According to r²SCAN+rVV10, the (001) surface of C14H16Ag2F6N6O8S2 [C2/m] (ending in O over 2 H) has an isotropic surface stress f (tensile positive) of 0.2 N/m.
At the r²SCAN level, the (010) surface of Cu2MnGeSe4 [Pmn21] (ending in 2 Se over 2 Cu) shows an isotropic surface stress f (tensile positive) of 0.2 N/m.
According to r²SCAN with HSE06 band edges, Zr replacing Al (Zr_Al) in Al7BN8 [Cm, monoclinic] (site 4b, x/a = 0.34, y/b = 0.24, z/c = 0.17) has a transition level ε(0/+) measured from the VBM of 3.77 eV, a transition level ε(0/+) measured down from the CBM of 1.32 eV, a transition level ε(-/0) measured from the VBM of 4.30 eV and a transition level ε(-/0) measured down from the CBM of 0.79 eV.
According to r²SCAN, the (010) surface of CoAsS [Pmn21] (ending in S over Co) has an outward relaxation of surface S atoms relative to the slab center of -0.02 angstrom.